Simulation summary

formula	symmetry	theory	remark	energy of mixing from NaScNCl and LiScNCl in the R3m structure [meV/atom]
NaLi2Sc3N3Cl3	Cm	revPBE	doubtful: it includes the strain energy of another functional's geometry	3.641